First-principles data

Crystal & Case & Method & B-N WBO (bond to leaving group) & Intrinsic atomic orbital partial charge on the central boron atom [e] & Leaving-nitrogen IAO charge [e] \\
\hline
third transition state in the aqueous cleavage of the B-N bond of B(OH)2-NHBH2 (a cluster model of boron nitride) by water & 3 further explicit waters, in pure water, associative path; at this point: B-N breaks & ωB97M-V/SMD//B3LYP-D4 & 0.36 & 0.91 & -0.77 \\
fourth intermediate in the aqueous cleavage of the B-N bond of B(NH2)(OH)-NHB(NH2)2 (a cluster model of boron nitride) by water & 3 further explicit waters, in pure water, associative path; at this point: adduct & ωB97M-V/SMD//B3LYP-D4 & 0.55 & 0.83 & -0.72 \\
second transition state in the aqueous cleavage of the B-N bond of B(NH2)(OH)-NHB(NH2)2 (a cluster model of boron nitride) by H3PO4 & 3 further explicit waters, etchant at 1 mol/L, associative path; at this point: 2 H transfers & ωB97M-V/SMD//B3LYP-D4 & 0.80 & 0.80 & -0.83 \\